{"formula": "B4 ZnO", "case": "sodium–sodium defect pair (Na_{Zn}–Na_{Zn}), charge -1, spin 1/2, about Cs symmetry, nucleus: Zn with 4 O at 1.93 to 2.00 Å, 4.59 Å from the atom with the most spin, mean of 2 alike", "xc": "DD-PBE0 on HSE06 geometries", "remark": "the isotropic part lacks core polarization", "isotropic hyperfine coupling constant of ⁶⁷Zn [MHz]": -1.34, "⁶⁷Zn dipolar hyperfine coupling T (A∥ = a_iso + 2T) [MHz]": 0.19}